First-principles data

amorphous gallium-germanium-selenium (25 at.% Ga, 14 at.% Ge and 61 at.% Se) was studied in r²SCAN+rVV10 (remark: a learned potential made the glass), where its mean Born charge (Ga) equals 2.48 e, its mean Born charge (Ge) equals 2.49 e and its mean Born charge (Se) equals -1.59 e.
a-Al38.8Sc4.3O41.6N15.4 was studied in r²SCAN+rVV10 (remark: a learned potential made the glass), where its mean Born charge (Al) equals 2.70 e, its mean Born charge (N) equals -2.31 e, its mean Born charge (O) equals -2.03 e and its mean Born charge (Sc) equals 3.44 e.
amorphous As26Ge20Se54 was studied in r²SCAN+rVV10 (remark: a learned potential made the glass), where its mean Born charge (As) equals 0.87 e, its mean Born charge (Ge) equals 2.26 e and its mean Born charge (Se) equals -1.26 e.
a-Al29Mg10Hf2.5O58.5 was studied in r²SCAN+rVV10 (remark: a learned potential made the glass), where its mean Born charge (Al) equals 2.71 e, its mean Born charge (Hf) equals 4.40 e, its mean Born charge (Mg) equals 2.03 e and its mean Born charge (O) equals -1.88 e.
a-Hf28.1Mg5.7La1.8O64.5 was studied in r²SCAN+rVV10 (remark: a learned potential made the glass), where its mean Born charge (Hf) equals 4.90 e, its mean Born charge (La) equals 4.25 e, its mean Born charge (Mg) equals 2.20 e and its mean Born charge (O) equals -2.44 e.
Within r²SCAN+rVV10, a-La22.2Sr22.2O55.6 (remark: a learned potential made the glass) is found to have a mean Born charge (La) of 3.82 e, a mean Born charge (O) of -2.49 e and a mean Born charge (Sr) of 2.40 e.
Within r²SCAN+rVV10, a-Hf32.7Si5.8O30.8N30.8 (remark: a learned potential made the glass) is found to have a mean Born charge (Hf) of 4.87 e, a mean Born charge (N) of -3.17 e, a mean Born charge (O) of -2.65 e and a mean Born charge (Si) of 3.44 e.
Within r²SCAN+rVV10, amorphous Sb32S68 (remark: a learned potential made the glass) is found to have a mean Born charge (S) of -1.61 e and a mean Born charge (Sb) of 3.42 e.
Within r²SCAN+rVV10, a-SiC0.435N0.739 (2.993 g/cc) (remark: a learned potential made the glass) is found to have a mean Born charge (C) of -2.42 e, a mean Born charge (N) of -2.75 e and a mean Born charge (Si) of 3.08 e.
Within r²SCAN+rVV10, a-In30.8Zn7.8Sn2.5O58.9 (remark: a learned potential made the glass) is found to have a mean Born charge (In) of 3.26 e, a mean Born charge (O) of -2.15 e, a mean Born charge (Sn) of 3.94 e and a mean Born charge (Zn) of 2.14 e.
a-Hf17W11.3La1.5O70.2 was studied in r²SCAN+rVV10 (remark: a learned potential made the glass), where its mean Born charge (Hf) equals 5.11 e, its mean Born charge (La) equals 4.61 e, its mean Born charge (O) equals -2.22 e and its mean Born charge (W) equals 5.39 e.
Within r²SCAN+rVV10, a-Si23La10.6B1.8O64.6 (remark: a learned potential made the glass) is found to have a mean Born charge (B) of 2.36 e, a mean Born charge (La) of 3.94 e, a mean Born charge (O) of -1.87 e and a mean Born charge (Si) of 3.26 e.
Within r²SCAN+rVV10, a-Al22.6Hf6.7Si5.2Zr2.6O62.9 (remark: a learned potential made the glass) is found to have a mean Born charge (Al) of 2.92 e, a mean Born charge (Hf) of 4.56 e, a mean Born charge (O) of -2.00 e, a mean Born charge (Si) of 3.31 e and a mean Born charge (Zr) of 4.63 e.
a-Si22.7B12.8O64.5 was studied in r²SCAN+rVV10 (remark: a learned potential made the glass), where its mean Born charge (B) equals 2.23 e, its mean Born charge (O) equals -1.56 e and its mean Born charge (Si) equals 3.20 e.
Within r²SCAN+rVV10, amorphous Ta65La35 oxide (remark: a learned potential made the glass) is found to have a mean Born charge (La) of 4.40 e, a mean Born charge (O) of -2.40 e and a mean Born charge (Ta) of 5.57 e.
Within r²SCAN+rVV10, amorphous Si53Mg30Al17 oxide (remark: a learned potential made the glass) is found to have a mean Born charge (Al) of 2.71 e, a mean Born charge (Mg) of 2.03 e, a mean Born charge (O) of -1.68 e and a mean Born charge (Si) of 3.09 e.
Within r²SCAN+rVV10, a-Zr28Hf10.4O31.4N30.2 (remark: a learned potential made the glass) is found to have a mean Born charge (Hf) of 4.83 e, a mean Born charge (N) of -3.44 e, a mean Born charge (O) of -2.80 e and a mean Born charge (Zr) of 5.04 e.
a-B17.6Zn16.7Si7.5O58.2 was studied in r²SCAN+rVV10 (remark: a learned potential made the glass), where its mean Born charge (B) equals 2.29 e, its mean Born charge (O) equals -1.71 e, its mean Born charge (Si) equals 3.23 e and its mean Born charge (Zn) equals 2.10 e.
amorphous Ta48Hf26Al15Nb11 oxide was studied in r²SCAN+rVV10 (remark: a learned potential made the glass), where its mean Born charge (Al) equals 3.27 e, its mean Born charge (Hf) equals 5.12 e, its mean Born charge (Nb) equals 5.65 e, its mean Born charge (O) equals -2.34 e and its mean Born charge (Ta) equals 5.72 e.
amorphous germanium-selenium-sulfur (28 at.% Ge, 62 at.% Se and 10 at.% S) was studied in r²SCAN+rVV10 (remark: a learned potential made the glass), where its mean Born charge (Ge) equals 2.38 e, its mean Born charge (S) equals -1.42 e and its mean Born charge (Se) equals -0.84 e.
a-Si27.9Al4.5B2.1O65.6 was studied in r²SCAN+rVV10 (remark: a learned potential made the glass), where its mean Born charge (Al) equals 2.60 e, its mean Born charge (B) equals 2.15 e, its mean Born charge (O) equals -1.60 e and its mean Born charge (Si) equals 3.21 e.
a-In37.6Si2O60.4 was studied in r²SCAN+rVV10 (remark: a learned potential made the glass), where its mean Born charge (In) equals 3.24 e, its mean Born charge (O) equals -2.13 e and its mean Born charge (Si) equals 3.24 e.
Within r²SCAN+rVV10, a-Hf26.5La6.2Si1.7O65.6 (remark: a learned potential made the glass) is found to have a mean Born charge (Hf) of 4.92 e, a mean Born charge (La) of 4.31 e, a mean Born charge (O) of -2.47 e and a mean Born charge (Si) of 3.48 e.
Within r²SCAN+rVV10, amorphous antimony-phosphorus-selenium (40 at.% Sb, 9 at.% P and 51 at.% Se) (remark: a learned potential made the glass) is found to have a mean Born charge (P) of -0.43 e, a mean Born charge (Sb) of 2.93 e and a mean Born charge (Se) of -2.20 e.